Calculated properties

RPBE//rev-vdW-DF2 run on HCHO(ads) → HCO(ads) + H(ads) on Rh(111) with 1.3 nm⁻² of preadsorbed hexafluoroacetylacetonate, 1.57 nm² cell, hfac: hexafluoroacetylacetonate (remark: not checked against measurements) finished: reaction energy (each species adsorbed separately) = -0.45 eV
rev-vdW-DF2 run on α-cristobalite SiO2(101) with 4.9 single silanols per nm², band of the Zr-O stretch of OH bonded to Zr (the higher in wavenumber of 2 such; one mode per cell) at the reacting site before the step Zr-O-H* + Hf(NMe2)4 → Zr-O-Hf(NMe2)3* + HNMe2 (earlier: ZrCl4 binds at O-H and loses Cl as HCl, then H2O replaces the grafted group's Cl with OH, releasing HCl (three times)), 1.6 nm² cell (remark: not checked against measurements; less sure, as it couples to atoms that were held) finished: infrared intensity (per cell, field normal to the surface) = 67 km/mol
rev-vdW-DF2 run on rutile GeO2, clean (110) surface, ordered monolayer of the carboxylic acid C13H26O2 (R-COOH → RCOO* + H*, R = dodecyl, H* on a surface anion) (remark: not checked against measurements; sensitive to the slab's thickness; a small difference, which magnifies errors) finished: reaction energy per added molecule (on going from 2.80 to 3.74 per nm², negative if favourable) = -3.0 eV
r²SCAN-D4//ωB97X-D3(BJ) run on gaseous CdBr2, name: cadmium dibromide (remark: not checked against measurements; this method's vertical and adiabatic electronic energies are in an impossible order, so at least one is poor) finished: adiabatic ionization energy = 10.08 eV
HSE06 ΔSCF run on SiO2 on 3C-SiC(001), O atom (bonded to 2 Si at 1.62 Å with an angle of 139°; 5.5 Å into the amorphous SiO2 from the interface) in a stack (remark: atoms' shifts narrowly missed their lab check; one small model of the interface) finished: core-level O 1s binding-energy shift (relative to the mean line inside the amorphous SiO2) = -0.12 eV
r²SCAN with semicore states run on amorphous indium-gallium oxide (1:5 In:Ga), O atom (bonded to 1 In and 3 Ga at 1.91 to 2.55 Å), defect-free, melt-quenched sample 5 (remark: such values missed their lab check; a learned potential made the glass) finished: quadrupole coupling C_Q of ¹⁷O = 2.50 MHz
RPBE run on W at the Cu(111)/Ti(0001) coincidence interface, 0.66 nm² of interface per solute atom, supercell with 4:3 surface cells, rotation angle 30°, in-plane strains in Ti of -0.6% and -0.6% (remark: the same calculation in r2SCAN missed its lab check; an idealized interface, with no sites tried inside the Ti; the conductor would break within itself first) finished: Rice-Wang change in the work of separation per solute atom (negative if embrittling) (solute on the Ti fracture surface) = 1.09 eV
PBEsol on HSE06 geometries run on 4H-SiC in P63mc, Mg on Si's site next to N on C's site, 4H polytype, charge +1, spin 1, on the hexagonal site of C and the quasi-cubic site of Si, about Cs symmetry, nucleus: Mg with 1 N at 2.04 Å and 3 C at 2.13 to 2.14 Å, part of the defect, 2.13 Å from the atom with the most spin finished: quadrupole coupling eQVzz/h of ²⁵Mg = -5.27 MHz, net spin on the atom (in its Voronoi cell) = 0.080 electrons
PBE0-D4//rev-vdW-DF2 run on gaseous CuC14H25N2O in the saturated vapor over solid Cu2(C14H25N2O)2 (C14H25N2O has SMILES COC(=NC1CCCCC1)[N-]C1CCCCC1), molecular solid, space group: P21/c, formula units per primitive cell: 2 (remark: the same calculation in rev-vdW-DF2 missed its lab check on differences between like compounds; melting and decomposition are ignored; this method overstates metal-organics' vapor pressures, on average over tenfold; a very soft mode may overstate the entropy and pressure) finished: mole fraction (at the temperature where the vapor pressure is 1 Torr) = 5.2e-20
PBEsol run on NaCl-type GaN with 2.08% Li and 4.17% Ti substitution on the cation sublattice, relaxed lattice parameters and positions (zero stress), one Ga45Ti2LiN48 SQS, no configurational averaging (remark: the same calculation in r2SCAN+rVV10 missed its lab check) finished: energy relative to the wurtzite phase = 751.5 meV per formula unit
B3LYP-D4/C-PCM with no outer waters run on [Cu(C6H5O3)(H2O)] in water, distorted T-shaped, singlet, ligand bound by 1 carbonyl O and 1 phenolic O; ligand, in any protonation state: maltolate finished: O-H bond length of the most positive H = 0.972 Å, zero-point energy = 329.1 kJ/mol, coordination number of Cu = 3
r²SCAN run on amorphous gallium-zinc oxide (1:2 Ga:Zn), H atom (neighbours Zn at 1.74 Å (which has 3 O), Zn at 1.81 Å (2 O); nearest O at 2.68 and 2.83 Å) at an O vacancy holding one H (charge -1; as H on metal; the missing O was bonded to 1 Ga and 3 Zn; nearest metals Zn at 1.3 Å, Ga at 1.7 Å, Zn at 2.0 Å, Zn at 2.1 Å and Zn at 3.2 Å) (remark: such values missed their lab check, which had only other elements; a learned potential made the glass; it may ionize in a larger cell; metals trap two of the electrons, and in HSE06 such forms are almost never as stable as charge +1) finished: quadrupole coupling C_Q of ²H = -0.028 MHz, field-gradient asymmetry η = 0.60
PBEsol on HSE06 geometries run on C in Fd-3m, Mg on C's site next to interstitial H, charge +1, spin 1, about C3v symmetry, nucleus: C with 3 C at 1.47 to 1.53 Å and 1 Mg at 1.83 Å, with the most spin, mean of 3 alike finished: isotropic ¹³C hyperfine coupling a = 15.1 MHz, axial ¹³C hyperfine coupling b (A∥ = a + 2b) = 20.8 MHz, net spin on the atom (in its Voronoi cell) = 0.338 electrons
harmonic transition-state theory on RPBE//rev-vdW-DF2 run on the reaction SiH3N(CH3)2* → SiH2N(CH3)2* + H* on Si-terminated Mo3Si(110) precovered with 5.9 I per nm², 1.35 nm² cell (remark: the layer rearranges into a higher form than its reference, and a lower one may exist; getting through the layer probably has a higher barrier; may be too fast, as any rise to the separated fragments isn't counted) finished: log10 of the reaction probability per collision from the gas (300 °C, if the layer doesn't block it) = -28.1
PBEsol ΔSCF on r²SCAN+rVV10 geometries run on clean Mo(110) surface, N atom (bonded to 2 C and Ta) of intact adsorbed Ta(NtBu)(NEt2)3, at a coverage of 0.65/nm² (remark: not checked against measurements) finished: core-level N 1s binding-energy shift (relative to N bonded to 2 C and Ta in gaseous Ta(NtBu)(NEt2)3, after adding the adsorbate-free surface's work function) = -0.17 eV
HSE06 run on a-SiO2 on a-InGaZnO4 (model 2), O atom (bonded to 1 H at 0.97 Å and 1 Si at 1.58 Å with an angle of 128°; bonded to the added H; 4.2 Å into the amorphous SiO2 from the interface) at an O vacancy with added H (charge +3; 4.6 Å into the amorphous SiO2 from the interface) in a stack (remark: one small model of the interface; includes a wider rearrangement of the stack; atoms move off their sites; the passivant doesn't stay bonded at the defect) finished: intrinsic-atomic-orbital (IAO) charge of O (ground state) = -0.83 e
optB88-vdW//rev-vdW-DF2 run on the reaction NiCp(NO)* → Ni(Cp)* + NO* on Ni/Si-terminated NiSi(111) precovered with 2.6 N(CH3)2 per nm², 1.16 nm² cell (remark: the same calculation in rev-vdW-DF2 missed its lab check on clean surfaces' barriers; the layer rearranges into a higher form than its reference, and a lower one may exist) finished: energy of the transition state relative to the gas-phase reactant = -1.52 eV, energy of the transition state less that on the clean surface, both relative to the gas = 1.05 eV
ωB97X-D3(BJ) run on gaseous Ta((CH3)3CN)(N(CH3)2)2(HCOO) finished: dipole moment = 0.63 D
r²SCAN-D4/SMD//B3LYP-D4 with 12 explicit outer waters run on acid dissociation [Co(C3H3O4)(H2O)5]²⁺ ⇌ [Co(C3H2O4)(H2O)4]⁺ + H2O + H⁺ in water, ligand, in any protonation state: malonate (remark: the same calculation in ωB97M-V/SMD missed its lab check; the method's mean absolute error on like measurements is 2.6 log units; a structure keeps a stray imaginary mode) finished: pKa at 25 °C = -7.2
r²SCAN ΔSCF run on non-crystalline In2O3, In atom (with a share of the trapped electrons; neighbours O at 2.07, 2.07, 2.23 and 2.47 Å; nearest metal In at 2.84 Å; 1.63 Å from the defect) at an O vacancy with one H 2.1 Å away (charge -1; as H on metal; the missing O was bonded to 3 In; the metals nearest to the vacant site are In at 1.6 Å, In at 1.8 Å, In at 2.1 Å, In at 3.6 Å and In at 3.8 Å) (remark: not checked against measurements; a learned potential made the glass; it may ionize in a larger cell; metals trap two of the electrons, and in HSE06 such forms are almost never as stable as charge +1; without the cell's charged background, about 0.2 eV higher per unit of positive charge) finished: core-level In 3d binding-energy shift (relative to its element's mean in the defect-free film) = -0.44 eV
HSE06 run on HZO in No. 7, La at the Zr position neighboring F at the O position, atomically ordered alloy, global-minimum geometry for each charge state q (remark: not checked against measurements) finished: lowest principal value of the elastic dipole (positive if it expands the crystal) (charge 0) = 14.9 eV, middle principal value of the elastic dipole (positive if it expands the crystal) (charge 0) = 16.1 eV, highest principal value of the elastic dipole (positive if it expands the crystal) (charge 0) = 23.7 eV
DLPNO-CCSD(T)/CBS//B3LYP-D4 plus ωB97M-V/SMD solvation with no outer waters run on reaction [TaO(OH)4(H2O)]⁻(aq) + C2H4O3(aq) ⇌ [Ta(C2H2O3)(OH)4]⁻(aq) + 2 H2O, ligand, in any protonation state: glycolate (remark: not checked against measurements, and ωB97M-V/SMD's mean absolute error on binding constants is 9.3 log units) finished: log10 of the equilibrium constant at 25 °C = 9.0
r²SCAN + harmonic transition-state theory run on hexagonal titanium in No. 194, P interstitial migration, along the fastest diffusion direction, in the (001) plane (remark: not checked against measurements; most of the impurity would be trapped at vacancies, so a measured diffusivity would be lower; reaching this path from the most stable site may cost more) finished: log10 of the diffusivity in m²/s (100 °C) = -15.9, log10 of the diffusivity in m²/s (400 °C) = -11.3, log10 of the diffusivity in m²/s (800 °C) = -9.1, activation energy of diffusion (Arrhenius slope at 400 °C) = 0.77 eV, log10 of the diffusion prefactor D0 in m²/s (400 °C) = -5.5
TASK on r²SCAN+rVV10 geometries run on wurtzite-phase Al0.67Sc0.33N (0001) layer between two grounded Ti-terminated TiN (111) contacts, 8 cation planes, ordered zigzag-chain alloy, strained rock-salt TiN (film lattice), abrupt monodomain, Pt replacing the metal of the top electrode's first plane, P away from the top interface (remark: not checked against measurements; the electrode is strained by up to 5.6%; an electrode reconstructed) finished: shift of the top interface's electron barrier from the unmodified interface's = 1.13 eV
PBEsol run on HfSiO4 in I41/amd, Sb migration by the interstitial mechanism, path: the lowest for long-range travel along one line, charge -1 (remark: a rival form or path lies close; not checked against measurements) finished: migration volume (positive if pressure raises the barrier) = 0.7 Å³, slope of the migration barrier with tensile biaxial strain in the (001) plane = -118 meV/%, slope of the migration barrier with tensile strain under uniaxial stress along [100] = -56 meV/%
PBEsol ΔSCF on r²SCAN+rVV10 geometries run on bare Pt(111), Cl atom (in BCl2; bonded to B) of the adsorbed product of the step BCl3 → BCl2* + Cl*, coverage 0.94 per nm² (remark: not checked against measurements; the program warned about the relaxation's electronic state; the product may have lower forms) finished: core-level Cl 2p3/2 binding-energy shift (relative to Cl bonded to B in gaseous BCl3, after adding the adsorbate-free surface's work function) = -2.64 eV
RPBE ΔSCF on r²SCAN+rVV10 geometries run on Ru(0001), with a full layer of H in fcc hollows, C atom (in C16H40N4Ta, which has no bond to the surface; bonded to 3 H and C; one of 9 alike) of reacted Ta(NtBu)(NEt2)3 (turned into C16H40N4Ta (with H from the slab, with no bond to the surface)), coverage 0.63 per nm² (remark: not checked against measurements; other products may be lower; the hole is probably overscreened in this small cell) finished: core-level C 1s binding-energy shift (relative to C bonded to 3 H and C in gaseous Ta(NtBu)(NEt2)3, a mean over 9 such atoms, after adding the adsorbate-free surface's work function) = 0.50 eV
r²SCAN run on cubic GaAl3P4 in No. 215, K at the Ga position, ordered phase of the alloy finished: distance from the K atom to its nearest neighbour, P (charge -2) = 2.80 Å, displacement of the K atom from the lattice site (charge -2) = 0.39 Å
HSE06 run on cubic InAl3P4 in No. 215, Si at the P position, chemically ordered alloy, elemental reservoirs (Δμ_i = 0 for all species) (remark: not checked against measurements) finished: formation energy with Fermi level in mid gap = 2.29 eV, most stable charge with Fermi level in mid gap = -1 e, formation energy with Fermi level at valence band top (charge +1) = 2.61 eV, formation energy with Fermi level at valence band top (charge 0) = 2.81 eV, formation energy with Fermi level at valence band top (charge -1) = 3.49 eV
harmonic transition-state theory on RPBE//rev-vdW-DF2 run on reaction Al(dmap)Cl* → Al(dmap)* + Cl* on Al-terminated Ni2Al3(10-11), dmap: 1-dimethylamino-2-propoxide (remark: an earlier saddle may be higher) finished: log10 of the forward rate constant in s⁻¹ (200 °C) = 7.5, log10 of the forward rate constant in s⁻¹ (300 °C) = 8.3, log10 of the forward rate constant in s⁻¹ (400 °C) = 8.9, log10 of the backward rate constant in s⁻¹ (300 °C, per site at unit coverages) = 7.3
r²SCAN+rVV10 run on (100)-cut slab of B1-MgO (Fm-3m) with 7 cationic layers and vacuum on both sides, dopants in the second cation layer: 1 Sr for Mg in a bare 3×3 cell of 79 Å² (remark: not checked against measurements; the k-mesh can miss a band edge) finished: ionisation energy (face near the dopants) = 5.50 eV, ionisation energy (far face) = 5.45 eV, electron affinity (face near the dopants) = 1.26 eV, electron affinity (far face) = 1.22 eV, calculated band gap (counting any surface states) = 4.24 eV
HSE06 run on hexagonal La2O3 in P-3m1, Si on La's site next to Y on La's site, charge 0, spin 1/2, about Cs symmetry, nucleus: Si with 4 O at 1.64 to 1.68 Å, 1 Y at 3.19 Å and 2 La at 3.24 Å, part of the defect, 3.19 Å from the atom with the most spin (remark: this charge is never the stable one; the isotropic part lacks core polarization) finished: principal ²⁹Si hyperfine value (smallest in size) = -16.4 MHz, principal ²⁹Si hyperfine value (middle in size) = -16.6 MHz, principal ²⁹Si hyperfine value (largest in size) = -17.6 MHz